orthorhombic Zn₂ZrO₄ [Pbam] by DFT-PBEsol -> volume 11.7 Å3/atom
Ru2RhNiAl4 [Pmm2] by DFT-HSE06 -> volume 12.8 Å3/atom
tetragonal ScZn₂Ga [P4/mmm] by OFR2 -> volume 16.1 Å3/atom
MgZrIrTl [F-43m] by DFT-PBEsol -> volume 18.0 Å3/atom
tetragonal BaAg₂SiS₄ [I4̄2m] by DFT-HSE06 -> volume 23.3 Å3/atom
W3Rh [Immm] by DFT-r2SCAN -> volume 15.5 Å3/atom
tetragonal LiCd₂InTe₄ [I4̄2m] by N12 -> volume 33.7 Å3/atom
tetragonal CaCuO₂ [P4/mmm] by OFR2 -> volume 11.6 Å3/atom
rhombohedral ordered Ba₀.₂₅Ca₀.₇₅Ge₂ [R32], -3% uniaxial strain along [0001] by DFT-PBEsol -> volume 23.9 Å3/atom
rhombohedral Na₂TaBiO₆ [R3], +1.6% biaxial strain in the (10-10) plane by MACE-MPA-0 (machine-learned potential) (remark: doubtful) -> volume 13.3 Å3/atom
monoclinic Cu₂GeS₃, +0.75% biaxial strain in the (001) plane by DFT-r2SCAN -> volume 18.5 Å3/atom
B5P2AsBiSb [P1] by optB86b-vdW -> volume 14.8 Å3/atom
hexagonal MgSn₂ [P6̄2m] by PET-OMAD-S (machine-learned potential) -> volume 24.5 Å3/atom
hexagonal TiSn [P6₃/mmc] by PET-OMAD-S (machine-learned potential) -> volume 21.4 Å3/atom
orthorhombic Sc₄YN₅ [Immm] by DFT-PBEsol -> volume 11.8 Å3/atom
rhombohedral Hf₂V₃Pt [R3̄m] by DFT-r2SCAN -> volume 16.3 Å3/atom
hexagonal WAlB₄ [P6/mmm] by MS-PBEl -> volume 8.7 Å3/atom
rhombohedral CoRh₃S₈ [R3̄m] by rVV10 -> volume 18.3 Å3/atom
monoclinic ordered Mg₀.₂₅Cd₀.₇₅Se₀.₂₅S₀.₂₅Te₀.₅ [Pm] by DFT (LDA) -> volume 28.5 Å3/atom
ZnC4H4S4 [C2] by DFT-r2SCAN -> volume 16.8 Å3/atom
A15 Mo₃Ge by DFT (LDA) -> volume 14.5 Å3/atom
orthorhombic ZrMoS₄ [Pmmn], +1.2% uniaxial strain along [100] by rVV10 -> volume 20.5 Å3/atom
SrCa2PbSe4 [P2/m] by PET-MAD-S 1.6 (machine-learned potential) -> volume 28.2 Å3/atom
tetragonal Y₃Hg₂Ga [P4/mmm] by DFT-r2SCAN -> volume 24.6 Å3/atom
tetragonal MoAg₂Cu [I4/mmm] by optB86b-vdW -> volume 15.4 Å3/atom
rhombohedral ordered Sc₀.₅In₀.₅N [R3m], +1.5% uniaxial strain along [0001] by vdW-DF-cx -> volume 15.2 Å3/atom
Ba2Ag5BiSe2S4 [C2/m] by DFT-r2SCAN -> volume 24.6 Å3/atom
trigonal RaInO₆I [P312] by PET-MAD-S 1.6 (machine-learned potential) -> volume 16.7 Å3/atom
orthorhombic Cd₂HgS₂Te [Imm2], -1.5% biaxial strain in the (010) plane by PET-OMat-S (machine-learned potential) -> volume 29.0 Å3/atom
YWN3 [P21/m] by DFT-r2SCAN -> volume 15.6 Å3/atom
tetragonal MgCu₂O₄ [I4₁/a] by AM05 -> volume 9.7 Å3/atom
trigonal HfSnS₄ [P3m1], +1.5% uniaxial strain along [1-100] by PET-OMat-S+D3(BJ) (machine-learned potential) -> volume 22.4 Å3/atom